Q: What does r2SCAN give for Hf₂Cr₄Ge₃C₃ (space group C2/c, No. 15)?
A: The formation energy from the elements is -0.33 eV atom⁻¹.

Task: estimate the r2SCAN+rVV10 result for C7H7Cl2N (space group P21/c).
Answer: C 2p PDOS per atom integrated over occupied states 2.8, occupied C 2p band centre relative to the VBM -4.58 eV, H 1s PDOS per atom integrated over occupied states 0.7, occupied H 1s band centre relative to the VBM -5.44 eV, N 2p PDOS per atom integrated over occupied states 3.6 and occupied N 2p band centre relative to the VBM -2.90 eV